According to DFT (r2SCAN), Na2Cd(SO4)2·4H2O in P21/c, monoclinic (remark: without LO-TO splitting) has a highest-frequency Γ mode without LO–TO splitting of 3513 1/cm.

According to DFT (r2SCAN), KAg3S2 in Fd-3m, cubic (remark: has imaginary modes; without LO-TO splitting) has a highest-frequency Γ mode without LO–TO splitting of 308 1/cm.